Simulation summary

With PBEsol+D3(BJ), we obtain for InN (indium(III) nitride) a theoretical Eg of 0.00 eV. In experiments on it, the band gap is 0.7 eV (300 K, direct).